{"formula": "h-BN", "sg": "P63/mmc", "case": "vacancy of B, at the measured lattice, charge -1, spin 1, about D3h symmetry", "xc": "PBEsol on HSE06 geometries", "net spin magnetization summed over all B sites [electrons]": 0.07, "net spin magnetization summed over all N sites [electrons]": 1.93}
{"formula": "alpha-quartz O2Si", "sg": "P3221, #154", "case": "B_Si-F_O pair, defect charge -1, electron spin 1/2, point symmetry ~C1", "xc": "DD-PBE0 on HSE06 geometries", "remark": "this charge is never the stable one", "net spin magnetization summed over all B sites [electrons]": 0.01, "net spin magnetization summed over all F sites [electrons]": 0.11, "net spin magnetization summed over all O sites [electrons]": 0.23, "net spin magnetization summed over all Si sites [electrons]": 0.66}
{"formula": "4H-CSi", "sg": "P63mc, #186", "case": "B_C-F_i pair, polytype: 4H, site: C (k), charge: +1, electron spin: 1/2, symmetry: ~Cs", "xc": "PBEsol on HSE06 geometries", "net spin magnetization summed over all B sites [electrons]": 0.31, "net spin magnetization summed over all C sites [electrons]": 0.42, "net spin magnetization summed over all F sites [electrons]": 0.04, "net spin magnetization summed over all Si sites [electrons]": 0.23}
{"formula": "β-N4Si3", "case": "B_Si-C_Si pair, defect charge +1, total spin 1, approximate point group Cs", "xc": "r²SCAN on HSE06 geometries", "net spin magnetization summed over all B sites [electrons]": -0.03, "net spin magnetization summed over all C sites [electrons]": 0.00, "net spin magnetization summed over all N sites [electrons]": 2.00, "net spin magnetization summed over all Si sites [electrons]": 0.02}